amorphous SiO2 with 4.1 OH per nm², BCl3 adsorbed, 1.45 nm² cell by rev-vdW-DF2//r²SCAN+rVV10 (remark: not checked against measurements; one patch of a glass that a learned potential made; the slab has a lower form) => molecular adsorption energy (negative if bound) -0.71 eV